{"formula": "KLuZnTe3", "sg": "Cmcm", "case": "(010) surface", "xc": "r²SCAN+rVV10", "surface energy per unit area [J/m2]": 0.29}
{"formula": "LaGeS3", "sg": "P21/c", "case": "(10-2) surface", "xc": "r²SCAN+rVV10", "surface energy per unit area [J/m2]": 0.52}